DFT results

When AlBi2O6Sc in R3 is calculated with DFT-PBEsol (remark: doubtful), the harmonic mean of the directional hole effective masses is 1.691 m0.
When Al3As2P in Imm2 (+2% uniaxial strain along [010]) is calculated with DFT (LDA), the harmonic mean of the directional hole effective masses is 0.269 m0, the energy relative to the unstrained structure is 3.076 meV/atom and the uniaxial stress (tension positive) is 2.273 GPa.
We ran DFT-PBE on AlO8Sc3Zn2 in R-3m and found that its harmonic mean of the directional hole effective masses is 0.946 m0.
We ran DFT (r2SCAN) on HfO8TiZr2 in I-42m (+1.5% uniaxial strain along [100]) and found that its harmonic mean of the directional hole effective masses is 1.697 m0, its energy relative to the unstrained structure is 2.511 meV/atom and its uniaxial stress (tension positive) is 5.145 GPa.
When Al5As2P3 in I-4m2 is calculated with DFT-PBEsol, the harmonic mean of the directional hole effective masses is 0.317 m0.
We ran PBEsol+D3(BJ) on WMoSe2Te2 in P-6m2 and found that its harmonic mean of the directional hole effective masses is 0.582 m0.
When GaInO6Sc2 in P1 (P1 order with 57% unlike pairs) is calculated with DFT (r2SCAN), the harmonic mean of the directional hole effective masses is 2.613 m0.
When m-HfO2 is calculated with DFT-PBEsol (remark: doubtful), the harmonic mean of the directional hole effective masses is 2.614 m0.
We ran DFT-PBE on AlInN4Sc2 in R-3m (+2.4% biaxial strain in the (0001) plane) and found that its harmonic mean of the directional hole effective masses is 0.662 m0.
When AlLaNb2O8 in Cm is calculated with DFT-PBE (remark: doubtful), the harmonic mean of the directional hole effective masses is 2.942 m0.
When Ge2NbO6Sc in Amm2 is calculated with RPBE, the harmonic mean of the directional hole effective masses is 0.901 m0.
We ran SCAN on K3O8Ta in I-42m (+0.8% biaxial strain in the (001) plane) and found that its harmonic mean of the directional hole effective masses is 3.987 m0.
When HgInGaTe4 in I-4 (+1.5% biaxial strain in the (001) plane) is calculated with DFT-PBE, the harmonic mean of the directional hole effective masses is 0.169 m0, the energy relative to the unstrained structure is 1.272 meV/atom and the mean in-plane stress σ_∥ (positive = tensile) is 0.376 GPa.
We ran DFT-PBE on BrClCs2 in C2/m (remark: doubtful) and found that its harmonic mean of the directional hole effective masses is 2.574 m0.
When InN4Sc2Y in R-3m (+2% biaxial strain in the (10-10) plane) is calculated with DFT-PBEsol, the harmonic mean of the directional hole effective masses is 0.411 m0, the energy relative to the unstrained structure is 11.54 meV/atom and the mean in-plane stress σ_∥ (positive = tensile) is 7.406 GPa.
When BGaN4Y2 in Cm is calculated with DFT-PBE (remark: doubtful), the harmonic mean of the directional hole effective masses is 1.474 m0.